DFT results

Bi2VO5 in I4mm by r2SCAN+U -> volume 14.1 Å³/atom